Calculated properties

| Formula | Space group | Method | Remark | Calculated band-gap energy [eV] |
|---|---|---|---|---|
| CuTaVO6 | P1 | HSE06 | not the ground state; doubtful: the cells may differ in a second way, such as a distortion that only some of them made, so their differences needn't come from the stated change | 2.9 |